{"compound": "CsNaK2Cl4", "space_group": "Amm2, No. 38", "method": "LDA", "remark": "doubtful: it includes the strain energy of another functional's geometry", "energy of mixing ΔE_mix (reference states: CsKCl2 and NaKCl2, both in space group Cmcm) [meV per atom]": 40.27}